Simulation summary

CH3CC* + O* -> CH2CC* + OH* on Mo (110) | harmonic transition-state theory on optB88-vdW//rev-vdW-DF2 (remark: the same calculation in rev-vdW-DF2 missed its lab check on barriers) | log10 of the forward rate constant in s⁻¹ (200 °C, per site at unit coverages): -5.2 | log10 of the forward rate constant in s⁻¹ (300 °C, per site at unit coverages): -2.1 | log10 of the forward rate constant in s⁻¹ (400 °C, per site at unit coverages): 0.1 | log10 of the backward rate constant in s⁻¹ (300 °C, per site at unit coverages): 9.2
reaction Ru(PhEt)(chd)* → Ru(cyclo[CH2CHCHCHCHCH])(PhEt)* + H* on Ru(0001) precovered with 7.5 O per nm², 1.59 nm² cell, PhEt: ethylbenzene, chd: 1,3-cyclohexadiene | harmonic transition-state theory on optB88-vdW//rev-vdW-DF2 (remark: the same calculation in rev-vdW-DF2 missed its lab check on clean surfaces' barriers; may be too fast, as any rise to the separated fragments isn't counted) | log10 of the forward rate constant in s⁻¹ (200 °C): 11.5 | log10 of the forward rate constant in s⁻¹ (300 °C): 11.8 | log10 of the forward rate constant in s⁻¹ (400 °C): 12.1